First-principles data

## a single Pd adatom at a B step (with a triangular microfacet) of Pt(111)
transition-state theory on r2SCAN+rVV10 with PBEsol's prefactor results
remark: this method missed its lab check on barriers; the slab's magnetism may be an artefact
periphery-diffusion hopping rate per path along the foot of the step at 25 °C: 12000 s⁻¹
periphery-diffusion hopping rate per path along the foot of the step at 100 °C: 520000 s⁻¹
periphery-diffusion hopping rate per path along the foot of the step at 250 °C: 3.9e+07 s⁻¹
periphery-diffusion hopping rate per path along the foot of the step at 400 °C: 4.3e+08 s⁻¹

## single ruthenium adatom at an A-type step, with its square microfacet, on Re(0001)
transition-state theory on RPBE with r2SCAN+rVV10's prefactor results
remark: the same calculation in r2SCAN+rVV10 missed its lab check on barriers
periphery-diffusion hopping rate per path along the foot of the step at 25 °C: 2.9e-07 s⁻¹
periphery-diffusion hopping rate per path along the foot of the step at 100 °C: 0.0022 s⁻¹
periphery-diffusion hopping rate per path along the foot of the step at 250 °C: 61 s⁻¹
periphery-diffusion hopping rate per path along the foot of the step at 400 °C: 18000 s⁻¹